Simulation summary

ωB97M-V//ωB97X-D3(BJ) run on gaseous Ir(C2H4)⁻, singlet, anion of: (ethylene)iridium (remark: a ground state's spin is unsure; spin-contaminated) finished: electronic energy difference (triplet minus singlet) = 0.13 eV
r²SCAN-D4//ωB97X-D3(BJ) run on gaseous Y(EtCp)2⁻, singlet, anion of: bis(ethylcyclopentadienyl)yttrium finished: electronic energy difference (triplet minus singlet) = 0.03 eV
ωB97M-V//ωB97X-D3(BJ) run on gaseous RuH(PF3)2⁻, singlet, anion of: hydridobis(trifluorophosphine)ruthenium finished: electronic energy difference (triplet minus singlet) = 0.47 eV
PBE0-D3(BJ)//ωB97X-D3(BJ) run on gaseous Mo(MeCp)(CO)(NO), name: carbonyl(methylcyclopentadienyl)(nitrosyl)molybdenum finished: electronic energy difference (triplet minus singlet) = 0.22 eV
r²SCAN-D4//ωB97X-D3(BJ) run on gaseous MoCl4Br⁺, singlet, cation of: bromotetrachloromolybdenum finished: electronic energy difference (triplet minus singlet) = 0.80 eV
B2GP-PLYP-D3(BJ)//ωB97X-D3(BJ) run on gaseous Ru(NH2)3⁺, singlet, cation of: triamidoruthenium (remark: a ground state's spin is unsure) finished: electronic energy difference (triplet minus singlet) = 0.19 eV
B2GP-PLYP-D3(BJ)//ωB97X-D3(BJ) run on gaseous ZrCpF2⁻, singlet, anion of: (cyclopentadienyl)difluorozirconium finished: electronic energy difference (triplet minus singlet) = 0.34 eV
PBE0-D3(BJ)//ωB97X-D3(BJ) run on gaseous Ti(NMe2)(OH)2⁻, singlet, anion of: (dimethylamido)dihydroxotitanium (remark: a ground state's spin is unsure) finished: electronic energy difference (triplet minus singlet) = -0.04 eV
PBE0-D3(BJ)//ωB97X-D3(BJ) run on gaseous Zr(OEt)2, name: diethoxozirconium (remark: a ground state's spin is unsure) finished: electronic energy difference (triplet minus singlet) = -0.01 eV
r²SCAN-D4//ωB97X-D3(BJ) run on gaseous Rh(OH)3, name: trihydroxorhodium finished: electronic energy difference (triplet minus singlet) = 0.41 eV
PBE0-D3(BJ)//ωB97X-D3(BJ) run on gaseous IrMeCl3⁺, singlet, cation of: trichloro(methyl)iridium finished: electronic energy difference (triplet minus singlet) = 0.32 eV
r²SCAN-D4//ωB97X-D3(BJ) run on gaseous TaCl2(OH), name: dichloro(hydroxo)tantalum (remark: a ground state's spin is unsure) finished: electronic energy difference (triplet minus singlet) = 0.06 eV
ωB97M-V//ωB97X-D3(BJ) run on gaseous Hf(NCO)⁺, singlet, cation of: (isocyanato)hafnium (remark: spin-contaminated) finished: electronic energy difference (triplet minus singlet) = 0.48 eV
r²SCAN-D4//ωB97X-D3(BJ) run on gaseous Rh(NMe2)2⁻, singlet, anion of: bis(dimethylamido)rhodium (remark: a ground state's spin is unsure) finished: electronic energy difference (triplet minus singlet) = 0.11 eV
r²SCAN-D4//ωB97X-D3(BJ) run on gaseous RhCl3, name: rhodium trichloride (remark: a ground state's spin is unsure) finished: electronic energy difference (triplet minus singlet) = -0.24 eV, quintet energy relative to the singlet without ZPE or thermal corrections = -0.02 eV
ωB97M-V//ωB97X-D3(BJ) run on gaseous HfBr3⁻, singlet, anion of: hafnium tribromide finished: electronic energy difference (triplet minus singlet) = 0.37 eV